Calculations on a surface O atom (bonded to 2 Hf, and to Si of the adsorbate; accepting an H bond from O; 0.3 Å below the adsorbate-free surface's top heavy atom) beside intact adsorbed SiF4 on amine-functionalized monoclinic HfO<sub>2</sub>(001) bearing 3.8 bridging NH<sub>2</sub> and 3.8 bridging OH groups per square nanometer (coverage = 0.95/nm2) with HSE06 ΔSCF on r2SCAN+rVV10 geometries (remark: its lab check passed, but had no case like this; the surface is metastable, as it has a lower form) yield a binding energy E<sub>b</sub> of the oxygen 1s level with respect to the vacuum level of the surface without adsorbates (calibrated to one measured line) of 535.78 eV and an O 1s CLS relative to the substrate component of 1.09 eV.